Calculated properties

r²SCAN+rVV10 run on ZnGaSnSb3 (Imm2), (015) facet finished: surface formation energy = 0.64 J m⁻²
r²SCAN run on Zr5N4 (P-3m1), (10-12) surface finished: surface formation energy = 1.87 J m⁻²
r²SCAN run on Sc2PdGe (Fm-3m), (110) facet finished: surface formation energy = 1.14 J m⁻²
r²SCAN run on TcFe4 (Fmmm), (102) surface finished: surface formation energy = 2.67 J m⁻²
r²SCAN run on Bi16O25 (I-42m), (112) facet (remark: perhaps lowered by a distortion) finished: surface formation energy = 0.34 J m⁻²
r²SCAN run on Ca7Mg4PdO12 (P3m1), (10-11) surface finished: surface formation energy = 0.74 J m⁻²
r²SCAN run on HfRe2 (P63/mmc), (10-13) surface finished: surface formation energy = 3.09 J m⁻²
r²SCAN run on InB3O6 (P63mc), (21-31) surface (remark: may be polar) finished: surface formation energy = 0.78 J m⁻²
r²SCAN+rVV10 run on antiperovskite La3AlC, (110) facet finished: surface formation energy = 0.92 J m⁻²
r²SCAN+rVV10 run on Rb3GeTe3 (C2/c), (210) surface finished: surface formation energy = 0.33 J m⁻²
r²SCAN run on NaMg6GaO8 (P4/mmm), (201) surface (remark: may be polar) finished: surface formation energy = 1.26 J m⁻²
r²SCAN+rVV10 run on CaZn2As2 (P-3m1), (20-21) facet finished: surface formation energy = 0.80 J m⁻²
GGA-PBEsol run on SrZrO3 (Pnma), (121) facet finished: surface formation energy = 1.24 J m⁻²
r²SCAN run on SrB4O7 (Pmn2_1), (110) facet finished: surface formation energy = 0.98 J m⁻²
RPBE run on CsHgBi (P6_3/mmc), (11-23) facet (remark: perhaps lowered by a distortion) finished: surface formation energy = 0.11 J m⁻²
r²SCAN+rVV10 run on CaAl2Si2-type BaMg2As2 (P-3m1), (10-11) surface finished: surface formation energy = 0.60 J m⁻²